Crystal; Symmetry; Case; Functional; DOS near EF (about ±0.2 eV) [states/eV per atom]
ScPd2In2; P-3m1; (0001) surface, 16.4 Å film; MS-PBEl; 0.367